Calculated properties

DFT (r2SCAN) run on Gd2CF2 [P-3m1, #164] finished: rate of change of the band gap with pressure = -4.3 meV/GPa, computed slope of Eg versus the natural logarithm of volume = 0.51 eV, computed dE_g^dir/d ln V = 0.25 eV, logarithmic volume derivative of the magnetic moment = 0.02, B = 119 GPa